We ran r2SCAN+rVV10 on the reaction O-H* + Ru(tmm)(CO)3 → O-Ru(CO)3(tmm·H)* (Ru(tmm)(CO)3 = tricarbonyl(trimethylenemethane)ruthenium) at a full inhibitor layer of 1,3-dimethylimidazol-2-ylidene (bound by IMe + H* → C5H9N2*; 0.7 per nm²) on methylated a-SiO2 slab modeling SiOCH, bearing 2.8 Si-CH3 groups and 1.4 OH groups per nm² (cell footprint 1.45 nm²) (remark: not checked against measurements; from a constrained structure, not a true saddle; one patch of a glass that a learned potential made; the slab may have a lower form; the true top may be higher) and found that its ΔE_TS (vs. separated reactants) is 0.44 eV, its E_TS − E_IS, with the adsorbed state as initial state (IS) is 0.99 eV and its inhibitor-induced shift in transition-state energy (inhibited minus uninhibited surface, each at its best site) is -0.02 eV.